DFT results

With r²SCAN, we obtain for LaTa8N (I4mm) a shear modulus of 38 GPa and a Young's modulus of 104 GPa.

Calculations on K3AlH6 (P2_1/c) with r²SCAN yield a formation energy of -0.30 eV per atom.

Calculations on RbGeH3 (P2_1/m) with G0W0@r2SCAN, before the exciton yield a computed band gap by G0W0, before the exciton of 4.47 eV.

With r²SCAN, we obtain for Re6Al3As (P4/nmm) a largest atomic moment of 0.32 μB, a magnetisation of 0.00 T, a size of the spin polarisation at Fermi level of 0.0 % and a lead of parallel spins over the best other order of -1 meV per magnetic atom.

Calculations on Sr5Sb3Cl (P6_3/mcm) with GGA-PBE yield a net magnetic moment of 0.00 μB per atom.

With GGA-PBE, we obtain for SrSiF6 (F-43m) a volume of 14.4 Å³ per atom.

Calculations on Sb2B4O9 (P1) with GGA-PBE yield a formation energy of -2.01 eV per atom.

Calculations on SrV2Cl6 (P-31m) with r2SCAN+U yield a largest atomic moment of 2.50 μB, a magnetisation of 0.00 T and a lead of parallel spins over the best other order of -3 meV per magnetic atom.